DFT results

* Pt2GaSi2 [P63/mmc], (0001) surface: DFT-r2SCAN (remark: on (0001), with the saddle 0.04 eV below the gas) DFT-r2SCAN reaction barrier for H2S dissociation starting from the free molecule and clean surface 0.00 eV
* AgZn3GaS5 [P1], Ge(Ga): the study of a defect (r2SCAN, against HSE06's band edges, with one trapped carrier's self-interaction removed) ΔE_f of the defect at midgap under optimal growth conditions for its formation 0.41 eV
* AgCuAl2Te4 [I-4]: HSE06+D3 enthalpy of formation -0.39 eV/atom
* NaLi6Sn2 [Pnnm]: r2SCAN+rVV10 elongation of the equilibrium morphology 1.02, equilibrium morphology flatness 1.041, fraction of the Wulff shape covered by the predominant {hkl} family 33 %, area-weighted mean surface energy from the Wulff construction 0.61 J/m^2, E_f of a 5 nm nanoparticle -0.293 eV/atom, sphericity of the Wulff shape 0.91
* Ca4HfN4 [P-1], (100) surface: DFT-r2SCAN surface energy σ 1.18 J/m^2
* Hf2Pd2In [P4/mbm], (211) surface: DFT-r2SCAN surface energy σ 1.68 J/m^2
* TaPt4 [I4/m], (110) surface: DFT-r2SCAN surface energy σ 2.16 J/m^2
* CdAlSbTe [R3m]: r2SCAN+rVV10 mass per unit volume 5.09 g/cm^3, E_compound − E_competing phases 15 meV/atom, energy of cohesion 2.94 eV/atom
* BaAg2F4 [Pnma]: DFT-r2SCAN net spin moment 0.00 μB per atom
* h-YInO3: r2SCAN+rVV10 ε_STH − ε_VBM 1.24 eV, E_ST (hole) 0.345 eV
* Y2MgGe2 [Cmmm], (010) surface: DFT-r2SCAN surface energy σ 0.93 J/m^2
* TiVO3 [R3c]: DFT-r2SCAN largest atom-resolved magnetic moment 1.76 μB, volume magnetization μ_0M 0.00 T, energy of the lowest non-ferromagnetic order relative to the ferromagnetic state -116 meV per magnetic atom
* K4MnO4 [P-1]: r2SCAN+U K_0 41 GPa
* YWN2 [Pnma]: r2SCAN+rVV10 mass per unit volume 10.51 g/cm^3, E_compound − E_competing phases -40 meV/atom, energy of cohesion 6.92 eV/atom, N(E_F) 0.06 per eV per atom
* stannite Cu2CdSiTe4 [I-42m], (102) surface, against: water: r2SCAN+rVV10 ionisation potential from a semi-local functional 4.92 eV, EA (semi-local DFT) 4.18 eV
* CaFe4As3 [Pnma]: DFT-r2SCAN elongation of the equilibrium morphology 1.24, equilibrium morphology flatness 1.059, fraction of the Wulff shape covered by the predominant {hkl} family 31 %, area-weighted mean surface energy from the Wulff construction 0.89 J/m^2, E_f of a 5 nm nanoparticle -0.277 eV/atom, sphericity of the Wulff shape 0.94
* Ca7CuPd8Te8O48 [P-1]: r2SCANh V/N 12.6 Å³/atom
* YPdGa2 [Cmcm], (041) surface: r2SCAN+rVV10 surface energy σ 1.58 J/m^2
* vacancy-ordered double perovskite Rb2SnBr6 [Fm-3m]: DFT-r2SCAN shear modulus μ 7 GPa, Young's modulus of elasticity 18 GPa
* orthorhombic Zr3N4, Na(i): DFT-r2SCAN (remark: may include the filling of a band) interstitial sodium binding energy -2.68 eV, insertion voltage for a single Na atom -2.68 V
* pyroxene-type BiGaO3: r2SCAN+rVV10 splitting between the lowest and next conduction bands at the conduction band minimum 1.86 eV, smallest separation ΔE_min to the next band for near-edge hole states 0.09 eV, hole effective mass in the lightest direction 1.33 m_0, m_h* along the heaviest direction 1.92 m_0, abs(E_v↑ − E_v↓) 0.00 eV, energy separation between the highest and second-highest valence bands at the VBM k-point 0.56 eV
* Sc5SiS4 [I4/m]: r2SCAN+rVV10 V/N 18.1 Å³/atom
* DyAlO3 [Pnma], face: (0 0 1): DFT-r2SCAN surface energy of the most stable (001) termination 1.88 J/m^2
* K2Bi8Se13 [C2/m], V(Se)×, Se-rich: r2SCAN+rVV10 ΔE_f 1.75 eV